Compound	Space group	System	Theory	Remark	Result	experiment
3R-TaS2	#160	2D sheet, 3 layers thick	optB88-vdW	-	density of states within about 0.2 eV of the Fermi level 0.773 states/eV per atom	-
(10-10) In6AsP2Sb3 surface	#157	13.4 Å slab	WC	-	ionization potential 4.62 eV	-
AuSb2	Pa-3	Pb substituting for Sb, 1 in 16	r2SCAN meta-GGA	-	density of states within about 0.4 eV of the Fermi level 0.402 states/eV per atom	-
KRbMn2F6	#225	-	DFT (PBEsol)	not the ground state	magnetic moment 1.00 μB/atom	-
NbMoReS6	Cm	sheet, 1 layer	r²SCAN+D3(BJ)-ATM	-	formation energy -1.01 eV/atom	-
spinel MgCr2O4	-	neutral missing Mg atom (V_Mg), 28-site supercell	r2SCAN meta-GGA	not the ground state	net spin moment of the cell 22 μB; largest spin moment on one atom 2.771 μB	-
Sn2GeSiO8	Cmm2	neutral O vacancy (site 3 of 4), 24-atom cell	HSE06@PBE	-	calculated widest gap near the Fermi level 2.518 eV; calculated gap between filled and empty levels 2.518 eV	-
Ga3As2Sb	#156	S on the Sb site (S_Sb) (site 2 of 2), 1-in-6 replacement	PBE+D3	doubtful: it includes the strain energy of another functional's geometry	substitution energy -0.78 eV	-
SnPb3Te4	Pm-3m	-	MACE-MPA-0 (machine-learned potential)	-	formation energy -0.40 eV/atom	-
(100) W5Mo2 surface	#69	4.7 Å slab	r2SCAN meta-GGA	-	work function 4.16 eV	-
In3AlN4	#156	neutral interstitial N (N_i), 32-atom supercell, referenced to the pure elements	PW91	doubtful: it includes the strain energy of another functional's geometry	formation energy 2.51 eV	-
body-centered cubic Nb	-	-	DFT (PBEsol)	-	density of states within about 0.2 eV of the Fermi level 1.469 states/eV per atom; mean Fermi velocity 5.770 10⁵ m/s	-
Co2NiCu	#12	-	DFT (PBE)	-	density of states within about 0.4 eV of the Fermi level 1.068 states/eV per atom; spin polarisation near the Fermi level -66.07 %; largest spin moment on one atom 1.582 μB	-
Al3GaH12	#166	-	r2SCAN meta-GGA	-	formation energy 0.02 eV/atom	-
(001) KNaTe surface	#62	18.8 Å slab	BLYP	-	calculated smallest direct gap 1.925 eV	-
NiAgIn4	#97	-	DFT (PBE)	-	density of states within about 0.4 eV of the Fermi level 0.481 states/eV per atom; energy of mixing from AgIn2 and NiIn2 in the I4/mcm structure 47.20 meV/atom	-
GeSiO4	#65	neutral missing Si atom (V_Si), 24-site supercell	DFT (PBE)	doubtful: the moment doesn't fit the electron count, so bands are partly filled on this k-mesh	net spin moment of the cell 3.658 μB; largest spin moment on one atom 0.304 μB	-
(001) fcc NiH surface	-	9.3 Å slab	BLYP	-	calculated band gap 0.00 eV	-
Ru2CoNi3Al6	#65	-	r2SCAN meta-GGA	-	density of states within about 0.4 eV of the Fermi level 0.388 states/eV per atom	-
In5P3As2	#119	-	DFT (PBE)	doubtful: the gap is so narrow that the bands may be inverted	electron effective mass 0.02 m_e	-
Mg3AsSb	Pmm2	neutral Mg interstitial, 30-atom cell, from the pure elements	LAK	doubtful: it includes the strain energy of another functional's geometry	formation energy 1.57 eV	-
PbSiCTe	#160	2D sheet, 1 layer thick	PET-OMat-S (machine-learned potential)	doubtful: it includes the strain energy of another functional's geometry	formation energy 0.59 eV/atom	-
Zr2S3Se	P3m1	-	PBE+D3(BJ)	-	lattice constant a 3.660 Å; lattice constant c 11.72 Å	-
KO3Br	-	(11-20) film, about 12 Å thick, with S for the outermost O	PBE0@PBE	-	electron affinity 2.47 eV	-
VSnSe4	#12	-	DFT-LDA	-	magnetic moment 0.06 μB/atom	-
3R-MoSe2	-	2D sheet, 5 layers thick	r²SCAN+rVV10	doubtful	electron affinity 4.36 eV	-
PbSeO3	#11	2D sheet, 2 layers thick	PBE0@PBE	-	calculated band gap 5.15 eV	bulk PbSeO3 (P21/m): band gap = 3.17 eV
La-123 (Ba2LaCu3O7)	-	N on the O site (N_O) (site 2 of 4), N doping level: 7.14%	DFT (PBEsol)	-	lattice constant a 3.912 Å; lattice constant b 3.860 Å; lattice constant c 11.73 Å; mean distance from the doped site to its 2 nearest neighbours 1.889 Å; change in volume per atom 0.665 %	-
TiTaNb3Ru5	#6	-	DFT (PBE)	-	lattice constant a 6.939 Å; lattice constant b 3.099 Å; lattice constant c 7.320 Å	-
Cd2SeTe	#156	-	HSE06@PBE	-	calculated widest gap near the Fermi level 0.799 eV; calculated gap between filled and empty levels 0.799 eV	-
NaLiAg2In4S8	C2	-	DFT (PBE)	doubtful: it includes the strain energy of another functional's geometry	energy of mixing from LiAgIn2S4 and NaAgIn2S4 in the I-4 structure 5.018 meV/atom	-
Li6MgCl8	#139	Co on the Li site (Co_Li), 1-in-12 replacement	DFT (PBEsol)	-	net spin moment of the cell 1.999 μB; largest spin moment on one atom 1.833 μB	-